Simulation summary

Compound & Symmetry & System & Method & Remark & Result \\
\hline
alpha-Al$_2$O$_3$ & R-3c & Ta on the Al site ($\mathrm{Ta_{Al}}$), charge 0, spin 1, about C3 symmetry, nucleus: Al with 6 O at 1.84 to 1.98 Å, 3.57 Å from the atom with the most spin, mean of 3 alike & PBEsol on HSE06 geometries & the sign means little, as η is near 1 & e²qQ/h of ²⁷Al 2.26 MHz \\
AlN & - & Ga-Mg pair ($\mathrm{Ga_{Al}}$–$\mathrm{Mg_{Al}}$), charge 0, spin 1/2, about Cs symmetry, nucleus: Al with 4 N at 1.87 to 1.90 Å, 1.9 Å from the atom with the most spin, mean of 2 alike & HSE & - & e²qQ/h of ²⁷Al 5.43 MHz; asymmetry of the EFG tensor 0.51; atomic spin population (Voronoi partitioning) -0.004 electrons; site-projected net spin of s character (PAW sphere) -0.003 electrons; spin-up minus spin-down p occupation in the atom's PAW sphere -0.005 electrons; d-projected spin magnetization within the atom's PAW sphere 0.004 electrons \\